Calculated properties

reaction Pt(MeCp)(CH3)3(g) + 13 O2(g) → Pt(s) + 9 CO2(g) + 8 H2O(g) by optB88-vdW//rev-vdW-DF2 (remark: this method missed its lab check, putting depositions too far uphill) -> electronic reaction energy -54.91 eV, reaction free energy with each gas at 1 bar (200 °C) -56.07 eV, reaction free energy with each gas at 1 bar (300 °C) -56.39 eV, reaction free energy with each gas at 1 bar (400 °C) -56.71 eV
B3 AlP, Zn<sub>i</sub>, defect charge +2, concentration 1e20 cm⁻³, carrier-phonon scattering not included by r2SCAN + T-matrix and Boltzmann transport (remark: this method missed its lab check on dopants that give free carriers; the defect's scattering is probably a little low) -> lattice thermal conductivity at 300 K (free paths limited by boundaries to 20 nm) 9.86 W/(m K), lattice thermal conductivity at 300 K (free paths limited by boundaries to 100 nm) 18.1 W/(m K), lattice thermal conductivity at 300 K (free paths limited by boundaries to 1000 nm) 29.1 W/(m K)
gaseous W(CO)5(thf)⁺, doublet, cation of: pentacarbonyl(tetrahydrofuran)tungsten by ωB97X-D3(BJ) -> highest Hirshfeld spin population on one carbonyl ligand 0.15, Hirshfeld spin population on the tetrahydrofuran ligand 0.06
reaction Ru(Me-amd)2(CO)2* → Ru(Me-amd)2(CO)* + CO* on Ru(0001) precovered with 5.0 CH3 per nm², 1.59 nm² cell, Me-amd: N,N'-dimethylacetamidinate by harmonic transition-state theory on r2SCAN+rVV10//rev-vdW-DF2 (remark: the same calculation in rev-vdW-DF2 missed its lab check on clean surfaces' barriers; may be too fast, as any rise to the separated fragments isn't counted) -> log10 of the forward rate constant in s⁻¹ (200 °C) 7.0, log10 of the forward rate constant in s⁻¹ (300 °C) 8.2, log10 of the forward rate constant in s⁻¹ (400 °C) 9.0
β-Si3N4(0001) with 6.0 F and 6.0 NH per nm², top Si atom (originally bonded to 3 N and 1 F) carrying 1 CH3COO (the surface has 1 F fewer), 1.50 nm² cell by r2SCAN+rVV10 -> Bader charge of the Si atom 3.25 e, total Bader charge of the ligands -0.85 e, outward displacement of the Si atom 0.01 Å, length of the Si atom's shortest bond to the surface 1.69 Å, number of the Si atom's remaining bonds to the surface 3
HfO2 [Pca21], Sc on Hf's site next to Ti on Hf's site, charge 0, spin 1/2, about C1 symmetry, nucleus: Hf with 7 O at 2.02 to 2.30 Å, 2.3 Å from the atom with the most spin by r2SCAN on HSE06 geometries (remark: hardly checked against measurements for such a metal; a lower, rearranged state exists; the electron may be partly the host's own; the isotropic part lacks core polarization) -> isotropic ¹⁷⁷Hf hyperfine coupling a -13.3 MHz, axial ¹⁷⁷Hf hyperfine coupling b (A∥ = a + 2b) -0.52 MHz
cubic WN [Pm-3m], S trapped at a vacancy of W by RPBE on rescaled r2SCAN geometries (remark: not checked against measurements; the lowest interstitial has a host atom off its site, which may take a high barrier to reach; in the undisturbed crystal it would dissolve less, bind to vacancies more strongly and perhaps move faster) -> log10 of the vacancies per host atom needed to trap half of the S (100 °C) -46.9, log10 of the vacancies per host atom needed to trap half of the S (400 °C) -26.3, log10 of the vacancies per host atom needed to trap half of the S (800 °C) -16.7
heterostructure of Al<sub>2</sub>O<sub>3</sub> on 4H-SiC with (0001) substrate orientation, C dangling bond (backed by three Si) with added F (charge 0; 0.4 Å into the 4H-SiC from the interface at the C face (000-1) of 4H-SiC; nearest its centre are C at 0.7 Å, F at 0.7 Å and Si at 2.1 Å) in a stack by PBEsol on HSE06 geometries (remark: atoms' shifts narrowly missed their lab check; one small model of the interface; includes a wider rearrangement of the stack) -> initial-state C 1s binding-energy shift caused by the defect (one atom 3.1 Å from the defect's centre) 0.06 eV, initial-state O 1s binding-energy shift caused by the defect (one atom 3.3 Å from the defect's centre) -0.23 eV, initial-state Al 2p binding-energy shift caused by the defect (one atom 3.4 Å from the defect's centre) 0.23 eV, initial-state C 1s binding-energy shift caused by the defect (mean over 2 atoms 3.5 Å from the defect's centre) 0.11 eV, initial-state C 1s binding-energy shift caused by the defect (one atom 3.6 Å from the defect's centre) 0.21 eV
α-quartz SiO2(10-10) with 7.6 vicinal silanols per nm², band of the Si-O stretch of OH bonded to Si (one mode per cell) at the reacting site before the step O-H* + SiMe3(NMe2) → O-SiMe3* + HNMe2, 1.3 nm² cell by r2SCAN+rVV10 -> mean length of the stretching bonds 1.636 Å, Cartesian force constant between the bond's two atoms (along the bond) 24.9 eV/Å²
amorphous In<sub>2</sub>O<sub>3</sub>, In atom (bonded to 6 O; 2.76 Å from the defect) at interstitial H (charge -1; as H on metal; nearest metals In at 1.7 Å, In at 2.2 Å, In at 2.6 Å, In at 2.8 Å and In at 2.9 Å) by LAK on r2SCAN geometries (remark: such values missed their lab check, which had only other elements; a learned potential made the glass; usually not the lowest form at this charge) -> quadrupole coupling C_Q of ¹¹⁵In 143 MHz
Si on Ga's site with added H near the interface of Al2SiO5 on GaN(0001), in the GaN, 3.5 Å away from interface 1 with Al<sub>2</sub>SiO<sub>5</sub>, gallium face (0001) by HISS (remark: one site in one model; shallow levels aren't counted; the passivant doesn't stay bonded at the defect) -> stable charge with the Fermi level at the VBM of GaN 2 e, stable charge with the Fermi level at the CBM of GaN 0.00 e
hexagonal TaSi<sub>2</sub> [P6<sub>2</sub>22], dissolved Y, chemical potentials bounded by the elemental phases or spontaneous vacancy formation, competing compounds not considered by optB86b-vdW on r2SCAN geometries (remark: the same calculation in r2SCAN missed its lab check; this route is in doubt) -> equilibrium activation energy of diffusion by Ta vacancies, from its most stable site (Ta-rich) 8.45 eV, equilibrium activation energy of diffusion by Ta vacancies, from its most stable site (Si-rich) 7.09 eV
amorphous 10:1:1 indium-gallium-zinc oxide, In atom (bonded to 5 O; 2.45 Å from the defect) at an O vacancy (charge +2; the missing O was bonded to 4 In; nearest metals In at 2.1 Å, In at 2.2 Å, In at 2.5 Å, In at 2.7 Å and In at 3.0 Å) by HSE06 on r2SCAN geometries (remark: such values missed their lab check, which had only other elements; a learned potential made the glass; includes a lasting rearrangement of the glass) -> quadrupole coupling C_Q of ¹¹⁵In 280 MHz
decomposition TiO* ⟶ Ti* + O* over N/Ti-terminated TiN(100) by rev-vdW-DF2 -> Ti-O distance in the transition state (breaking bond) 4.01 Å, magnitude of the transition state's imaginary frequency (rigid slab) 78 cm-1, net Bader charge on the adsorbate in the transition state -0.31 e, zero-point correction to the forward barrier -0.02 eV
a Si dangling bond (backed by two O and one Si) near the interface of SiO2 on Si0.75Ge0.25(110) strained to Si, 1.4 Å into the amorphous SiO2 from interface 1, total charge 0, reaction: Si-Cl + H2O → Si-OH + HCl by RPBE (remark: one path at one site in one model; a higher saddle may be missing; not checked against measurements) -> energy of the transition state relative to the neutral passivated site alone and H2O in the gas 1.33 eV
Pt(CH<sub>3</sub>)<sub>2</sub>(CO)<sub>2</sub> adsorbed on Si-terminated PtSi(011) (axes b < a < c) precovered with 5.7 I per nm², lateral cell area: 1.58 nm² by optB88-vdW//rev-vdW-DF2 (remark: the same calculation in rev-vdW-DF2 missed its lab check on clean surfaces; the surface itself rearranges) -> adsorption energy (negative if bound) -0.59 eV
amorphous 5:1:6 indium-gallium-zinc oxide, O atom (bonded to 2 In and 2 Zn; 3.03 Å from the defect) at an O vacancy (charge 0; the missing O was bonded to 4 Zn; nearest metals Zn at 1.6 Å, Zn at 1.6 Å, Zn at 1.7 Å, Zn at 2.1 Å and Ga at 3.5 Å) by LAK on r2SCAN geometries (remark: such values missed their lab check; a learned potential made the glass; the sign means little, as η is near 1) -> quadrupole coupling C_Q of ¹⁷O -1.21 MHz
reactant complex of the gas-phase ligand exchange Pt(MeCp)(CH3)3 + Al(C2H5)3 → Pt(C2H5)(MeCp)(CH3)2 + Al(C2H5)2(CH3), in the singlet electronic state by ωB97M-V//ωB97X-D3(BJ) (remark: not checked against measurements) -> enthalpy at 298 K relative to the separated reactants -21.2 kJ/mol
gaseous MoCl5(OH), name: pentachloro(hydroxo)molybdenum by binary-encounter-Bethe (BEB) theory on G0W0 levels//ωB97X-D3(BJ) (remark: not checked against measurements) -> total electron-impact ionization cross section at 100 eV 23.3 Å², total electron-impact ionization cross section at 200 eV 18.2 Å², total electron-impact ionization cross section at 500 eV 10.5 Å², total electron-impact ionization cross section at 1000 eV 6.35 Å²
cubic RuAl [Pm-3m], Ga<sub>Al</sub> by DFT (r2SCAN) -> Bader charge of Ga 0.45 e, magnetic moment of Ga 0 μB, relaxation volume 0.4 Å³, shortest Ga-Ru distance 2.58 Å, shortest Ga-Al distance 3.00 Å
zinc blende GaAs, V<sub>Ga</sub>-Te<sub>As</sub> associate, charge 0, spin 1, about C3v symmetry, nucleus: Te with 3 Ga at 2.64 Å, part of the defect, 3.68 Å from the atom with the most spin by r2SCAN on HSE06 geometries (remark: the ground state is unsure; probably depends on the cell's size) -> net spin on the atom (in its Voronoi cell) 0.016 electrons
amorphous 2:3:1 indium-gallium-zinc oxide, Ga atom (bonded to 4 O; 3.01 Å from the defect) at interstitial H (charge -1; as H on metal; nearest metals Ga at 1.6 Å, Ga at 2.3 Å, Ga at 2.5 Å, Ga at 2.7 Å and Ga at 3.0 Å) by LAK on r2SCAN geometries (remark: such values missed their lab check; a learned potential made the glass; usually not the lowest form at this charge; the sign means little, as η is near 1) -> quadrupole coupling C_Q of ⁷¹Ga 8.3 MHz
fluorinated α-Al<sub>2</sub>O<sub>3</sub>(0001) (5.1 terminal + 5.1 bridging F nm⁻²), recoil ejection of O from the surface, O bonded to 3 Al atoms of the slab and 2.37 Å lower than the highest atom, initial velocity along the outward normal, 1.37 nm² supercell, T = 0 K by r2SCAN molecular dynamics (remark: not checked against measurements; it probably has to squeeze past another atom) -> threshold recoil energy 13.5 eV, ratio of the threshold recoil energy to the frozen-atom removal energy 1.34
cubic RuSi [Pm-3m], free-standing 3.06 nm thick (100) film, 21 atomic layers thick, Si-terminated top and bottom, current in the [010] direction at 300 K, site-projected within atomic spheres by DFT (r2SCAN) -> share of the ballistic conductance carried by surface states (over 75% of their weight within 5 Å of the surface) 42 %